Computed values

crystal	system	functional	remark	result
outdiffusion of atomic nitrogen at the cobalt/silicon-terminated CoSi(100) surface	N coverage 5.1 atoms/nm² (4 per cell), most weakly bound atom moving from its most stable subsurface site (depth ≤ 2.15 Å) to its most stable surface site, the rest staying adsorbed	BEEF-vdW on rescaled rev-vdW-DF2 geometries	not checked against measurements; magnetic, but relaxed without spin; the saddle leads to a state with a displaced host atom	overall barrier (without zero-point energy) 0.21 eV
bare W(110)	reaction F* + SiF3* → SiF4 (ligand's removal by a reducing agent's fragment; following SiF4 → SiF3* + F*; the grafted Si is bonded to three W of the surface), 1.13 nm² cell	RPBE//r2SCAN+rVV10	not checked against measurements; a higher saddle may lie on the way; the saddle covers only part of the step	overall barrier (largest rise from any state to a later one, desorption included) 0.64 eV
LiF (100)	ligand transfer F* + B(NMe2)3 → NMe2* + BF(NMe2)2, which hands NMe2 to a top Li atom (originally bonded to 5 F), surface unit cell of 1.18 nm²	RPBE//r2SCAN+rVV10	r2SCAN+rVV10 missed its lab check on barriers; a lower path may exist; a surface atom is also pulled from its site; the product has a lower form; the saddle may be that of another motion	overall barrier (largest rise from any state to a later one, desorption included) 3.35 eV
bare NiO(100)	etch step *OH + *OH → *O + H2O(g) (H2O forming from OH and a neighbouring OH; once the site has reacted with 2 HBr), 1.38 nm² cell	ωB97M-V//r2SCAN+rVV10	not checked against measurements; a higher saddle may lie on the way; includes a rearrangement after desorption; no Hubbard U; the initial surface may have a lower form	overall barrier (largest rise from any state to a later one, desorption included) 2.08 eV
outdiffusion of atomic boron at the silicon/titanium-terminated TiSi(210) surface	axes b < c < a, 1.0 B atoms/nm², from its most stable site up to 2.15 Å deep to that on the surface	r2SCAN+rVV10 on rescaled rev-vdW-DF2 geometries	not checked against measurements; run without spin, though it may be magnetic; a host atom moved far off its site; the saddle leads to a state with a displaced host atom	overall barrier (without zero-point energy) 2.16 eV
Si(110), with one H on each top Si atom	etch step (*Si)(*SiH)2Si• + Br2(g) → (*Si)(*SiH)2SiBr + Br(g) (the dangling bond taking Br from Br2), 1.25 nm² cell	rev-vdW-DF2//r2SCAN+rVV10	r2SCAN+rVV10 missed its lab check on barriers; no saddle was found; semilocal DFT tends to lower or remove radicals' barriers	overall barrier (largest rise from any state to a later one, desorption included) 0.62 eV
H penetration into Ti₅Si₃(0001) (Si/Ti termination)	H areal density 2.1 nm⁻², initial state: most stable surface site, final state: most stable subsurface site no deeper than 2.15 Å	r2SCAN+rVV10 on rescaled rev-vdW-DF2 geometries	not checked against measurements; the slab may have a lower magnetic state	overall barrier (without zero-point energy) 0.88 eV
RuAl(110) at a terrace F density of 1.0 per nm²	etch step *Ru + *F → RuF(g) (the Ru is an adatom, and takes F from the terrace), surface unit cell of 1.00 nm²	RPBE//r2SCAN+rVV10	not checked against measurements; its electronic state is in doubt; r2SCAN+rVV10's magnetism here may be an artefact; the open-shell product is less sure	overall barrier (largest rise from any state to a later one, desorption included) 4.87 eV
hydroxylated α-Al₂O₃(0001), with 15.3 bridging OH per nm²	reaction O-H* + O-Al(OH)2* → (O)2Al(OH)* + H2O (condensation; following O-H* + AlMe3 → O-AlMe2* + CH4 and then O-AlMe2* + H2O → O-AlMe(OH)* + CH4 and then O-AlMe(OH)* + H2O → O-Al(OH)2* + CH4; the grafted Al is bonded to one O and one OH of the surface), 1.37 nm² surface cell	rev-vdW-DF2//r2SCAN+rVV10	not checked against measurements; the path ends above the lowest product, and the step's own rise may be far lower	overall barrier (largest rise from any state to a later one, desorption included) 0.89 eV
low-cristobalite SiO₂(101) carrying 4.9 single silanol (≡Si–OH) sites per nm²	etch step (*O)SiF3 + HCl(g) + NH3(g) → *OH + NH3(g) + SiClF3(g) (HCl breaking the last Si-O back bond, with NH3 as the proton's relay; once the site has reacted with 2 HF), 1.63 nm² supercell	RPBE//r2SCAN+rVV10	r2SCAN+rVV10 missed its lab check on barriers; a better way to the gas may need less; a higher saddle may lie on the way; a proton is already shared or passed in the adsorbed state; the saddle covers only a later part of the step	overall barrier (largest rise from any state to a later one, desorption included) 1.88 eV
inward diffusion of H at the Si-terminated ZrSi2(021) surface	axes c < a < b, the most weakly bound atom of an adsorbed layer of 9.8 H atoms/nm² (6 per cell), with the others left on the surface, from its most stable site up to 2.58 Å deep to that 2.58 to 5.16 Å deep	r2SCAN+rVV10 on rescaled rev-vdW-DF2 geometries	not checked against measurements	overall barrier (without zero-point energy) 0.39 eV
monoclinic HfO₂(-111), hydroxylated with 2.3 nm⁻² terminal OH, 2.3 nm⁻² bridging OH and 2.3 nm⁻² H₂O	reaction O-H* + SiH3(NiPr2) → O-SiH3* + HNiPr2 (first ligand exchange), surface cell area 1.31 nm²	rev-vdW-DF2//r2SCAN+rVV10	r2SCAN+rVV10 missed its lab check on barriers; a higher saddle may lie on the way; the by-product is still bonded; the path ends above the lowest product, and the step's own rise may be far lower	overall barrier (largest rise from any state to a later one, desorption included) 0.87 eV
CuCl (110)	ligand transfer Cl* + Zn(C2H5)2 → C2H5* + ZnCl(C2H5), which hands C2H5 to a top Cu atom (originally bonded to 3 Cl), surface unit cell of 1.60 nm²	r2SCAN+rVV10	this method missed its lab check on barriers; other bonds change too; the product has a lower form; the saddle may be that of another motion; the whole slab distorted, so it may not be the real surface	overall barrier (largest rise from any state to a later one, desorption included) 1.60 eV
InF3(01-12)	ligand transfer F* + TiCl4 → Cl* + TiFCl3, which hands Cl to a top In atom (originally bonded to 6 F; already with 2 Cl in place of as many F), 1.17 nm² cell	HSE06-D3(BJ)//r2SCAN+rVV10	r2SCAN+rVV10 missed its lab check on barriers; a higher saddle may lie on the way; a lower path may exist; no saddle was found; the ligand ends on another atom	overall barrier (largest rise from any state to a later one, desorption included) 1.54 eV
outward hopping of B at the Si termination of NbSi₂(10-12)	B areal density 1.0 nm⁻², from the energetically preferred site 2.15–4.3 Å below the surface to that in the top 2.15 Å	BEEF-vdW on rescaled rev-vdW-DF2 geometries	not checked against measurements; the saddle leads to a state with a displaced host atom	overall barrier (without zero-point energy) 1.36 eV
bare rutile SnO2(110)	etch step *Sn + *OH + HCl(g) → *Sn-Cl + H2O(g) (HCl turning OH into H2O; once the site has reacted with 1 HCl), 1.29 nm² cell	RPBE//r2SCAN+rVV10	not checked against measurements; a better way to the gas may need less; no saddle was found; sensitive to the slab's thickness	overall barrier (largest rise from any state to a later one, desorption included) 1.38 eV
outward diffusion of N at the stepped Rh(211) surface	the most weakly bound atom of an adsorbed layer of 9.9 N atoms/nm² (7 per cell), with the others left on the surface, from its most stable site up to 2.15 Å deep to that on the surface	r2SCAN+rVV10 on rescaled rev-vdW-DF2 geometries	not checked against measurements; the slab may have a lower magnetic state; a whole plane shifted sideways, so it may depend on the slab's size	overall barrier (without zero-point energy) 0.81 eV
fluorinated In₂O₃(111) surface of the bixbyite phase at a F coverage of 3.4 nm⁻²	ligand transfer F* + HBr → Br* + HF, which hands Br to a top In atom (originally bonded to 3 O and 3 F), surface unit cell of 1.78 nm²	HSE06-D3(BJ)//r2SCAN+rVV10	r2SCAN+rVV10 missed its lab check on barriers; a barrierless path may exist; a more strongly bound state lies off this path; the reagent may bind far more strongly at the surface's O	overall barrier (largest rise from any state to a later one, desorption included) 0.53 eV
outward O diffusion at the Si/Ti-terminated (131) facet of C54-TiSi₂	axes a < b < c, the most weakly bound atom of an adsorbed layer of 5.4 O atoms/nm² (4 per cell), with the others left on the surface, from its most stable site up to 2.15 Å deep to that on the surface	rev-vdW-DF2	not checked against measurements; metastable, as a structure with another adatom moved lies lower; a lower route may have been missed; the saddle leads to a state with another adatom moved	overall barrier (without zero-point energy) 0.07 eV; zero-point correction to the barrier -0.02 eV; rate prefactor (300 °C) 6.9e+12 s⁻¹
anatase TiO₂(101) without adsorbates	etch step *Ti + *OH + HCl(g) → *Ti-Cl + H2O(g) (HCl turning OH into H2O; once the site has reacted with 1 HCl), surface unit cell of 1.16 nm²	HSE06-D3(BJ)//r2SCAN+rVV10	not checked against measurements; a higher saddle may lie on the way; the barrier may be largely the molecule's release from another site	overall barrier (largest rise from any state to a later one, desorption included) 0.69 eV
fluorinated wurtzite ZnO(10-10), with 11.9 F per nm²	ligand transfer F* + Al(CH3)3 → CH3* + AlF(CH3)2, which hands CH3 to a top Zn atom (originally bonded to 4 F and 1 O), 1.34 nm² cell	r2SCAN+rVV10	this method missed its lab check on barriers; a higher saddle may lie on the way; a lower path may exist; a more strongly bound state lies off this path; the saddle may be that of another motion; the surface is metastable, as it has a lower form	overall barrier (largest rise from any state to a later one, desorption included) 1.61 eV
α-AlF3(01-12) with one added AlF3 unit	ligand transfer F* + TiCl4 → Cl* + TiFCl3, which hands Cl to the added Al atom (originally bonded to 5 F; already with 2 Cl in place of as many F), 1.92 nm² cell	r2SCAN+rVV10	this method missed its lab check on barriers; a higher saddle may lie on the way; a lower path may exist; other bonds change too; the barrier may be largely the molecule's release from another site; the product has a lower form	overall barrier (largest rise from any state to a later one, desorption included) 2.61 eV
F diffusion toward the bulk at the N-terminated (10-11) face of ε-phase TaN	4.8 fluorine adatoms per square nanometer (4 per cell), all left on the surface but the most weakly bound, which moves from its best surface site to its best buried site no deeper than 2.15 Å	r2SCAN+rVV10 on rescaled rev-vdW-DF2 geometries	not checked against measurements; the saddle leads to a state with a displaced host atom	overall barrier (without zero-point energy) 4.70 eV
outward diffusion of C at the Al-terminated γ-TiAl(110) surface	indices of the four-atom cell, 1.5 C atoms/nm², from its most stable site 2.15 to 5 Å deep to that up to 2.15 Å deep	rev-vdW-DF2	not checked against measurements; a whole plane shifted sideways, so it may depend on the slab's size	overall barrier (without zero-point energy) 2.30 eV; zero-point correction to the barrier -0.04 eV; rate prefactor (300 °C) 1.1e+13 s⁻¹